First-principles data

Task: estimate the DFT-PBEsol result for Ni6As2P (space group No. 174).
Answer: energy of formation -0.33 eV per atom

Task: estimate the DFT-PBE result for a two-dimensional structure of ordered HfTe1.75Se0.25.
Answer: work function 4.73 eV